First-principles data

CsY2CuS4 (Cmcm) / r2SCAN+rVV10 / conduction-band effective mass: 0.64 m₀
Bi3SbS3Te3 (R3m), +2% uniaxial strain along [1-100], other dimensions held / DFT (LDA) / conduction-band effective mass: 0.32 m₀
Y3Sc2InN6 (Cm), +4.5% shear, axes [100] and [010] / DFT-PBEsol (remark: doubtful) / conduction-band effective mass: 0.33 m₀
Na3Ba3BiP2 (P-6), +5.4% shear, axes [0001] and [11-20] / DFT-PBEsol / conduction-band effective mass: 0.20 m₀
ordered InSe0.5S0.5, two-dimensional (2D) nanosheet, +1% in-plane uniaxial strain perpendicular to the shortest lattice vector / PBEsol+D3 / conduction-band effective mass: 0.20 m₀
PbCdSe2 (R3m) / GLLB-SC (remark: doubtful) / conduction-band effective mass: 0.50 m₀
KLaSn2O6 (P4/mmm), +1.5% biaxial strain in the (001) plane, other dimensions held / DFT-PBE / conduction-band effective mass: 0.17 m₀
La3Ti2N3O4 (I-4m2), +2% axial strain along [110] at fixed cross-section / DFT-PBE / conduction-band effective mass: 0.49 m₀
ZrNBr (zirconium nitride bromide), two-dimensional (2D) nanosheet / DFT (LDA) / conduction-band effective mass: 0.59 m₀
Ag2HfMoO6 (R-3) / DFT-PBE / conduction-band effective mass: 0.48 m₀
tetragonal NaTaO3 (P4/mbm) / BLYP / conduction-band effective mass: 0.43 m₀
CdZn3Se2Te2 (Pm) / mBJ / conduction-band effective mass: 0.17 m₀
LaBiAl2O6 (R32) / DFT-r2SCAN / conduction-band effective mass: 0.33 m₀
Cd2Zn3S4Se (R3m) / SCAN / conduction-band effective mass: 0.16 m₀
LaSO (Cmce), ε_[100] = +0.75%, uniaxial / DFT-PBEsol / conduction-band effective mass: 0.64 m₀
Sc3InO6 (Pc) / DFT-PBEsol / conduction-band effective mass: 0.58 m₀
hexagonal lithium iodide, under biaxial strain of -1.5% in the (0001) plane / GLLB-SC / conduction-band effective mass: 0.35 m₀
BaMgTi2O6 (R3m) / DFT-PBE / conduction-band effective mass: 2.19 m₀
Rb2MoO4 (rubidium molybdate) (Fd-3m) / DFT-r2SCAN (remark: doubtful) / conduction-band effective mass: 3.61 m₀
InGaAl4N6 (P3m1), pressurized to 10 GPa / DFT-PBEsol / conduction-band effective mass: 0.35 m₀
Sb3AsSe3 (R3m) / PBE+D3(BJ) (remark: doubtful) / conduction-band effective mass: 1.60 m₀
MgCd3S2Se2 (Amm2), under biaxial strain of +1.2% in the (010) plane / revPBE+D3(BJ) / conduction-band effective mass: 0.14 m₀
Sc2In2GaN5 (R3m), +1.5% biaxial strain in the (0001) plane / DFT (LDA) / conduction-band effective mass: 0.46 m₀
K3Sb2Cl9 (P321), under biaxial strain of +3% in the (0001) plane, other dimensions fixed / DFT-r2SCAN / conduction-band effective mass: 1.00 m₀
WMo3S3Se5 (P3m1), under biaxial strain of -3.6% in the (0001) plane, other dimensions fixed / PBE+D3(BJ) (remark: doubtful: the gap is so narrow that the bands may be inverted) / conduction-band effective mass: 0.51 m₀
ordered AlP0.25Sb0.75 (Pmm2), under biaxial strain of +1% in the (001) plane / DFT-r2SCAN / conduction-band effective mass: 0.26 m₀
PtZrTiS6, two-dimensional (2D) nanosheet, +0.75% in-plane biaxial strain / GLLB-SC / conduction-band effective mass: 1.18 m₀
MgHfTiO5 (Amm2) / DFT-PBEsol (remark: doubtful) / conduction-band effective mass: 3.04 m₀
ordered Sc0.8In0.2N (R-3m) / DFT-PBE / conduction-band effective mass: 0.38 m₀
3R-MoS2 (R3m), +0.5% biaxial strain in the (0001) plane / DFT-PBE / conduction-band effective mass: 0.64 m₀; vs measured: MoS2 (P63/mmc): electron mass 0.85 m_e (approximate, electron-doped surface layer, density of order 1e13 cm-2, ARPES)
Li2TaNbO6 (R3) / DFT-PBE (remark: doubtful) / conduction-band effective mass: 3.24 m₀
InGa3P4 (R3m) / DFT-PBE / conduction-band effective mass: 0.11 m₀